Crystal & Symmetry & Functional & Energy separation ΔE to the next valence band [eV] \\
\hline
LiCuF₄ & P2₁/c & DFT-r2SCAN & 0.35 \\